HSE06 run on vacancy on the Si site near the interface of SiO2 and relaxed Si0.5Ge0.5 (001), 4.9 Å into the Si0.5Ge0.5 from interface 2, at a site bonded to 2 Ge + 2 Si (remark: one site in one model; one charge is only metastable; the defect moves or rebonds away from this site; a nearby site is lower; a lower state of another sort isn't counted; its rebonding leaves an atom further out short of a bond; this method missed its lab check; includes rebonding) finished: defect level above the Si0.5Ge0.5 VBM for a change of charge from -1 to -2 with atoms frozen in the initial-state geometry = 0.92 eV, defect level above the Si0.5Ge0.5 VBM for a change of charge from -2 to -1 with atoms frozen in the initial-state geometry = 0.76 eV, ΔQ = (Σ mi ΔR_i²)^½ between charge states -1 and -2 = 14.7 amu^½ Å